DFT results

Li$_{8}$TiO$_{6}$ (P6$_{3}$cm, hexagonal)
functional: MACE-MPA-0+D3(BJ) (machine-learned potential)
atomic volume: 9.5 Å3/atom